Simulation summary

According to HSE06 on r²SCAN geometries, an O atom (bonded to 1 In and 2 Zn at 1.88 to 2.04 Å) in amorphous InGaZnO4 (cooled at 270 K/ps) (defect-free, quenched sample 2) (remark: such values missed their lab check; a learned potential made the glass) has an electric quadrupole coupling constant C_Q of the O-17 nucleus of 5.49 MHz.